First-principles data

At the DFT-r2SCAN level, Sr₂Cu₃NiAs₄ in P-4m2, tetragonal shows a lattice parameter a of 4.290 Å and a unit cell dimension c of 9.923 Å.
According to DFT-r2SCAN, MgRuGa in I4mm has a lattice parameter a of 3.191 Å, a unit cell dimension c of 9.021 Å, a crystallographic density Dx of 7.054 g cm⁻³, a mean NN distance of 2.593 Å and a shortest interatomic distance of 2.527 Å.
At the DFT-r2SCAN level, B substituting for C in CaLa2CBi in P4/mmm (25% B) shows a lattice parameter a of 5.245 Å, a unit cell dimension c of 5.102 Å, an avg. dopant–NN distance (6 neighbors) of 2.644 Å and a relative change in mean atomic volume of 1.673 %.
At the DFT-r2SCAN level, a Br substitutional on Cl in RbGeF₂Cl in P2₁/m, monoclinic (1 out of 6) shows a lattice parameter a of 5.625 Å, a lattice parameter b of 6.189 Å, a unit cell dimension c of 7.357 Å, an average nearest-neighbor distance at the doped site of 2.567 Å and a relative change in mean atomic volume of 1.845 %.
At the DFT-r2SCAN level, LaCu₂GeSi in I4mm, tetragonal shows a lattice parameter a of 4.179 Å and a unit cell dimension c of 10.04 Å.
According to DFT-PBEsol, a slab cut parallel to the (010) plane of AuSn₄ (film thickness ~12 Å) has a lattice parameter a of 6.490 Å, a lattice parameter b of 6.523 Å, a mean NN distance of 2.832 Å and a thickness d from the bottommost to the topmost atom of 8.729 Å.
At the DFT-r2SCAN level, a Pb substitutional on In (site 2 of 4) in RhIn₅ in Pmma, orthorhombic (1 out of 20) shows a lattice parameter a of 8.841 Å, a lattice parameter b of 4.206 Å, a unit cell dimension c of 7.378 Å, an average nearest-neighbor distance at the doped site of 2.766 Å and a relative change in mean atomic volume of 0.804 %.
According to DFT-r2SCAN, a Li substitutional on Au (next to 10 Au and 2 Sn) in Au₅Sn in R32, rhombohedral (1 out of 20) (remark: doubtful: the k-mesh, or the interpolation on it, may be too coarse) has a lattice parameter a of 5.112 Å and a unit cell dimension c of 14.54 Å.
At the DFT-PBEsol level, Cr₄InAlC₂ in P-6m2, hexagonal shows a lattice parameter a of 2.873 Å and a unit cell dimension c of 12.83 Å.
At the DFT-r2SCAN level, a N substitutional on O (site 1 of 2) in Nb₄O₅ in P4₂/nmc, tetragonal (with 2.5% nitrogen) shows a lattice parameter a of 6.659 Å, a unit cell dimension c of 4.810 Å, an avg. dopant–NN distance (4 neighbors) of 2.134 Å and a relative change in mean atomic volume of -0.092 %.
At the DFT-PBEsol level, a slab cut parallel to the (100) plane of CaCuP₂ (around 10 Å in thickness, indices relative to the ordered structure's axes) shows a lattice parameter a of 4.277 Å, a lattice parameter b of 15.46 Å, a mean NN distance of 2.439 Å and a thickness d from the bottommost to the topmost atom of 8.195 Å.
As measured, HfTe2 (P-3m1) has a = 3.949, c = 6.651 Å (octahedral coordination). At the r2SCAN+D3(BJ) level, 1T-HfTe2 in P-3m1 shows a lattice parameter a of 3.973 Å and a unit cell dimension c of 6.764 Å.